{"formula": "FeBC", "sg": "P-6m2, hexagonal", "xc": "r2SCAN", "theoretical energy band gap [eV]": 0.00}
{"formula": "K2TaSbO6", "sg": "P4/mmm, tetragonal", "xc": "HSE06@PBE", "theoretical energy band gap [eV]": 1.87}
{"formula": "GeSiO4", "sg": "P63mc, hexagonal", "xc": "PBE0+D3(BJ)-ATM", "theoretical energy band gap [eV]": 7.07}
{"formula": "Al4B3P7", "sg": "Cm, monoclinic", "xc": "HSE06@PBE", "theoretical energy band gap [eV]": 1.57}
{"formula": "CdHgSSe", "sg": "P3m1, trigonal", "case": "-2% biaxial strain in the (0001) plane", "xc": "B3LYP", "theoretical energy band gap [eV]": 1.01}
{"formula": "PdPt2NiSi2", "sg": "R-3m, rhombohedral", "xc": "LDA", "theoretical energy band gap [eV]": 0.00}
{"formula": "CdGeP2", "sg": "R3m", "case": "on the lattice of CdSnP2", "xc": "AM05", "theoretical energy band gap [eV]": 0.00, "experiment": "unstrained CdGeP2 (chalcopyrite, I-42d): band gap = 1.8 eV (298 K)"}
{"formula": "IrAsI", "case": "ultrathin sheet, +3% biaxial strain in its plane", "xc": "WC", "theoretical energy band gap [eV]": 0.00}